{"compound": "unsupported (010) nanosheet comprising 2 cationic layers of m-ZrO2 (P21/c)", "system": "zero adsorbate coverage", "method": "r2SCAN+rVV10", "remark": "not checked against measurements; it may have no barrier to the lower form; only metastable", "polar displacement of the cations relative to the anions in the film's middle (in-plane magnitude) [Å]": 0.091, "polar displacement of the cations relative to the anions in the film's middle (out-of-plane magnitude) [Å]": 0.030}